First-principles data

formula; symmetry; system; method; remark; result
HfPtBi; I4mm, #107; -; DFT-PBE; without LO-TO splitting; highest phonon wavenumber at q = 0 (without LO–TO splitting) 144 1/cm
KLaTi2O6; I-42m; (100) surface, 8.2 Å film; DFT (LDA); -; valence band maximum below the vacuum level 6.50 eV